the oxygen-containing Σ = 3 (112)[1-10] symmetrical tilt boundary in face-centred cubic Cu (solute in interstitial positions, 1.6 per nm² of boundary area) was studied in PBEsol + Landauer transport (remark: the same calculation in r2SCAN missed its lab check on pure metals' clean boundaries; may not be converged), where its change in specific resistance relative to the clean grain boundary equals 0.242 fΩ m², its ASR (area-specific resistance) equals 0.346 fΩ m², its mean electron reflectivity equals 28.0 % and its conductance per area from the Landauer formula equals 0.8114 ×10¹⁵ S/m². interstitial-O-containing asymmetric Σ27 GB in bcc Mo, planes (1 -4 1)/(-11 -4 5), misorientation angle 35.4° (site ranked 27 of 87 by stability with a machine-learned interatomic potential (1 = most stable), 0.79 solute atoms/nm²) was studied in PBEsol + Landauer transport (remark: the same calculation in r2SCAN missed its lab check on pure metals' clean boundaries), where its change in specific resistance relative to the clean grain boundary equals 0.059 fΩ m², its ASR (area-specific resistance) equals 0.968 fΩ m², its mean electron reflection probability for incidence from the (1 -4 1) grain equals 55.3 %, its mean electron reflection probability for incidence from the (-11 -4 5) grain equals 54.6 % and its conductance per area from the Landauer formula equals 0.5677 ×10¹⁵ S/m². Within r²SCAN + Landauer transport, the S atom occupying a grain-boundary interstice in hcp Ru, asymmetric 70° boundary, (10 -6 -4 1)/(8 -6 -2 -9) (site ranked 2 of 76 by stability with a machine-learned interatomic potential (1 = most stable), 0.99 solute atoms/nm²) (remark: this method missed its lab check on pure metals' clean boundaries; the solute changed the boundary's structure) is found to have a change in specific resistance relative to the clean grain boundary of 0.033 fΩ m², an ASR (area-specific resistance) of 0.793 fΩ m², a mean electron reflection probability for incidence from the (10 -6 -4 1) grain of 52.7 %, a mean electron reflection probability for incidence from the (8 -6 -2 -9) grain of 58.4 % and a conductance per area from the Landauer formula of 0.7011 ×10¹⁵ S/m².